crystal; symmetry; theory; net spin moment [μ_B/atom]
CsSiBS₄; I4̄; r2SCAN; 0.0
Sc₃Hf₂Pt₂Au₃Sn₅; Imm2; HSE06; 0.0
LaBN2; P21; r2SCAN; 0.0
NaSr₂MgRe₂O₉; P4/mmm; r2SCAN; 0.0
Fe₆CoSn; R3̄m; r2SCAN; 2.2
BeVF₄; Cmcm; r2SCAN+rVV10; 0.0
CaTi2O2N2; R-3m; r2SCAN; 0.0
Li3CaHf8Zr4N16; I4/mmm; r2SCAN; 0.0
Y2S3; Pbcn; r2SCAN+rVV10; 0.0
ZnTiO₃; P2₁/c; r2SCANh; 0.0
BaLa2NbN4F; I4/mcm; r2SCAN; 0.0
Nb₂Ni₃RhZn₂; Pn3̄m; r2SCAN; 0.0
SrYNiO₄; I4mm; r2SCAN; 0.0
Ba₅Rh₂Pd₂Ge₄H₅F; I4̄m2; PBEsol; 0.0
YSc4O; Cmcm; r2SCAN; 0.0
K3LiGeO4; P21/c; r2SCAN; 0.0